## ordered TlSe₀.₅S₀.₅ (Fmmm, orthorhombic)
r2SCAN+rVV10 results
field gradient Vzz (Se): -24.6 ×10²¹ V/m²
field gradient's asymmetry (Se): 0.50
field gradient Vzz (S): -11.3 ×10²¹ V/m²
field gradient's asymmetry (S): 0.45
quadrupole coupling size (S): 19.0 MHz
highest NQR line (S): 9.84 MHz

## RbLiSnSb₂ (I-4m2, tetragonal)
r2SCAN+rVV10 results
interband ε2 (3 eV): 14
interband ε2 (5 eV): 10

## Ba3Y3ScSe8 (R-3m)
r2SCAN+rVV10 results
volume: 29.6 Å³/atom

## LaMg₄Ge₂ (P4₂/mnm, tetragonal)
r2SCAN meta-GGA results
permittivity at 633 nm (ε1): -0.99
permittivity at 633 nm (ε2): 22